Computed values

## Ga₃Mg₆Li₂NaTe₁₂ (#121)
r2SCAN+rVV10 results
density: 4.12 g/cm³
energy above competing phases: 22 meV/atom
cohesive energy: 3.12 eV/atom

## PtK₃O₄ (#12)
DFT (r2SCAN) results
density: 4.01 g/cm³
energy above competing phases: 77 meV/atom
cohesive energy: 3.61 eV/atom